Formula, Symmetry, Case, Functional, Remark, Result
alpha-Al2O3, R-3c, "N on O's site next to N on O's site, in its lowest form at each charge", HSE06 hybrid DFT, the supercell may bias an open shell's anisotropy; not checked against measurements, "defect level E(+1/0) − Ev, hydrostatic strain with ΔV/V₀ = -1.5% 2.298 eV; defect level E(+1/0) − Ev, hydrostatic strain with ΔV/V₀ = +1.5% 2.380 eV; ε(+1/0) − E_VBM at -2% biaxial (001) strain 2.307 eV; ε(+1/0) − E_VBM at +2% biaxial (001) strain 2.208 eV; Fermi level above EV at which the stable charge state changes between +1 and 0, for the lowest-energy defect orientation at -1% strain under uniaxial stress along [100] 2.314 eV; Fermi level above EV at which the stable charge state changes between +1 and 0, for the lowest-energy defect orientation at +1% strain under uniaxial stress along [100] 2.302 eV"
baddeleyite (zirconium dioxide), -, "pair made of a carbon dopant on an oxygen site and a nitrogen dopant on an oxygen site, lowest-energy configuration for each charge state", HSE06 hybrid DFT, the supercell may bias an open shell's anisotropy; its two charges lie on unlike sites or axes; not checked against measurements, "defect level E(+2/+1) − Ev, hydrostatic strain with ΔV/V₀ = -1.5% 3.192 eV; defect level E(+2/+1) − Ev, hydrostatic strain with ΔV/V₀ = +1.5% 3.237 eV; ε(+2/+1) − E_VBM at -2% biaxial (001) strain 3.062 eV; ε(+2/+1) − E_VBM at +2% biaxial (001) strain 3.383 eV; (+2/+1) charge transition level above the VBM at -1% strain under uniaxial stress along [100] 3.215 eV; (+2/+1) charge transition level above the VBM at +1% strain under uniaxial stress along [100] 3.196 eV"
alpha-quartz silica, -, "carbon dopant on a silicon site, lowest-energy configuration for each charge state", HSE06 hybrid DFT, the supercell may bias an open shell's anisotropy; not checked against measurements, "defect level E(+1/0) − Ev, hydrostatic strain with ΔV/V₀ = -1.5% 0.903 eV; defect level E(+1/0) − Ev, hydrostatic strain with ΔV/V₀ = +1.5% 1.020 eV; ε(+1/0) − E_VBM at -2% biaxial (001) strain 0.850 eV; ε(+1/0) − E_VBM at +2% biaxial (001) strain 1.075 eV; Fermi level above EV at which the stable charge state changes between +1 and 0, for the lowest-energy defect orientation at -1% strain under uniaxial stress along [100] 0.968 eV; Fermi level above EV at which the stable charge state changes between +1 and 0, for the lowest-energy defect orientation at +1% strain under uniaxial stress along [100] 0.982 eV"
4H-silicon carbide, -, "pair made of a fluorine dopant on a carbon site and a nitrogen dopant on a carbon site, lowest-energy configuration for each charge state", HSE06 hybrid DFT, the pair may not be bound; not checked against measurements, "defect level E(+2/0) − Ev, hydrostatic strain with ΔV/V₀ = -1.5% 2.277 eV; defect level E(+2/0) − Ev, hydrostatic strain with ΔV/V₀ = +1.5% 2.197 eV; ε(+2/0) − E_VBM at -2% biaxial (001) strain 2.119 eV; ε(+2/0) − E_VBM at +2% biaxial (001) strain 2.198 eV; Fermi level above EV at which the stable charge state changes between +2 and 0, for the lowest-energy defect orientation at -1% strain under uniaxial stress along [100] 2.167 eV; Fermi level above EV at which the stable charge state changes between +2 and 0, for the lowest-energy defect orientation at +1% strain under uniaxial stress along [100] 2.216 eV"